First-principles data

CdMgSSe in Pmn21 by GGA-PBEsol → theoretical band gap 1.74 eV
beryllium lithium gallium selenide Be2LiGaSe4 in I-42m by v2-sregTM → theoretical band gap 2.77 eV
KCd2InSe2S2 in Fmm2 by DFT-LDA → theoretical band gap 0.91 eV
NiPdGaAl in F-43m by HSE12s → theoretical band gap 0.00 eV